{"compound": "rhombohedral VSnO2", "space_group": "R-3m", "system": "tin-site lead (Pb(Sn)), Pb doping level: 14.3%", "method": "TM", "DOS near EF (about ±0.4 eV) [states/eV per atom]": 0.477, "degree of spin polarisation around EF [%]": 74.34, "total spin magnetic moment of the cell [μ_B]": 13.26, "maximum spin magnetic moment on a single atom [μ_B]": 1.770}
{"compound": "tetragonal Ti2AlSn", "space_group": "P4/mmm", "system": "neutral carbon interstitial (C(i)), periodic cell with 32 atoms", "method": "r2SCAN+rVV10", "DOS near EF (about ±0.4 eV) [states/eV per atom]": 0.655}
{"compound": "tetragonal La2Sb", "space_group": "I4/mmm", "method": "GGA-PBEsol", "DOS near EF (about ±0.2 eV) [states/eV per atom]": 1.379}
{"compound": "rhombohedral Sc4AuZnGa2", "space_group": "R-3m", "system": "zinc-site lithium (LiZn), 1-in-4 replacement", "method": "PET-OMat-S (machine-learned potential)", "ΔE_sub [eV]": 0.4}
{"compound": "tetragonal LaZnGa3", "space_group": "I4mm", "system": "gallium-site aluminum (AlGa) (5-fold site), 1-in-15 replacement", "method": "WC", "DOS near EF (about ±0.4 eV) [states/eV per atom]": 0.273}
{"compound": "orthorhombic EuI2", "space_group": "Pbca", "system": "(0 0 1) surface, d_slab = 8.1 Å", "method": "r²SCAN", "CBM depth below vacuum [eV]": 1.9}
{"compound": "CaCu2Zn9", "space_group": "P6/mmm", "system": "neutral Cu interstitial, 36-atom cell, from the pure elements", "method": "HSE", "remark": "doubtful: it includes the strain energy of another functional's geometry", "formation enthalpy [eV]": 0.9}
{"compound": "trigonal Sr6NiPt", "space_group": "P312", "method": "vdW-DF3-opt1", "formation energy referenced to the P6322 phases of Sr3Pt and Sr3Ni [meV/atom]": 0.725}